Simulation summary

* ScSbSe3 (P21/m): vdW-DF3-opt2 conduction-band effective mass 0.72 m_e
* Pd2Au3In2 (C2/m): DFT (r2SCAN) (remark: without LO-TO splitting) highest optical phonon frequency at Γ 160 cm⁻¹
* Ba2LaTaO6 (R-3), -0.5% biaxial strain in the (11-20) plane: AM05 (remark: doubtful: the cells may differ in a second way, such as a distortion that only some of them made, so their differences needn't come from the stated change) calculated bandgap 3.57 eV
* HfCrIr6 (P4/mmm): DFT (PBEsol) elastic stiffness coefficient c11 597.0 GPa, elastic stiffness coefficient c12 137.3 GPa, elastic stiffness coefficient c13 235.8 GPa, elastic stiffness coefficient c33 514.4 GPa, elastic stiffness coefficient c44 258.4 GPa, Poisson's ratio ν_H in the Hill approximation 0.246
* BaRu2BiP (I4mm): hybrid DFT (HSE06) cell volume per atom 22.9 Å^3/atom
* Bi4SSeTe4 (R3m), +1% uniaxial strain along [11-20]: BEEF-vdW calculated bandgap 0.23 eV
* BrI (Cmcm), biaxial ε_∥ = -1%, (001) plane: HSE06+D3 calculated min. direct gap 2.518 eV, E_strained − E_unstrained 0.299 meV per atom, half-trace of the in-plane stress tensor (compression negative) -0.065 GPa
* ordered TiS0.5Se1.5 (P21/m): rVV10 cell volume per atom 22.1 Å^3/atom